Calculated properties

compound	symmetry	functional	result
GdMoO4Br	P-1, #2	r2SCAN meta-GGA	average on-site IFC (Gd) 169 N/m; average on-site IFC (Mo) 946 N/m; average on-site IFC (O) 252 N/m; average on-site IFC (Br) 59 N/m
CsRb2TlCl4	P2/m, #10	r2SCAN+rVV10	average on-site IFC (Cs) 38 N/m; average on-site IFC (Rb) 33 N/m; average on-site IFC (Tl) 20 N/m; average on-site IFC (Cl) 29 N/m
Gd2GeI2	P-3m1	r2SCAN+rVV10	average on-site IFC (Gd) 106 N/m; average on-site IFC (Ge) 109 N/m; average on-site IFC (I) 54 N/m
TaMnCoGa	F-43m, #216	r2SCAN meta-GGA	average on-site IFC (Ta) 271 N/m; average on-site IFC (Mn) 234 N/m; average on-site IFC (Co) 188 N/m; average on-site IFC (Ga) 168 N/m